Compound & Symmetry & System & Functional & Work function [eV] \\
\hline
Sn3Te & P4/mmm & (110) surface, 9.2 Å film & r²SCAN & 4.01 \\
BaRhIn2 & Cmcm & (001) surface, 16.0 Å film & GGA-PBEsol & 3.72 \\
Zr2CrZn & P4/mmm & (110) surface, 9.2 Å film & r2SCAN+SOC & 4.11 \\
In$_{3}$AsS$_{2}$ & Immm & (010) facet, 11.1 Å film & LDA & 4.18 \\